First-principles data

beta-Si3N4 (space group P63/m), Hf on Si's site next to a vacancy of N, in its lowest form at each charge / r2SCAN (remark: not checked against measurements) / transition level above valence band (+1/0): 1.53 eV / pressure coefficient of the transition level's height above the valence band (+1/0): 9 meV/GPa / pressure coefficient of the transition level's depth below the conduction band (+1/0): 6 meV/GPa
4H-silicon carbide, Al–vacancy complex (Al_Si–V_Si), on a hexagonal Si lattice site and a quasi-cubic Si lattice site, respectively, total spin moment 2 μB in the -1 charge state and 3 μB in the -2 charge state / HISS (remark: the same atoms are lower as another defect; the spin is unsure; may be a broken-symmetry spin state; the pair isn't bound at some charges; this method missed its lab check) / transition level above valence band (-1/-2): 2.18 eV / transition level below conduction band (-1/-2): 1.50 eV
theta-Al2O3 (space group C2/m), Ga on Al's site next to Si on Al's site, in its lowest form at each charge / r2SCAN (remark: not checked against measurements) / transition level above valence band (+1/-1): 4.94 eV / pressure coefficient of the transition level's height above the valence band (+1/-1): 19 meV/GPa / pressure coefficient of the transition level's depth below the conduction band (+1/-1): 26 meV/GPa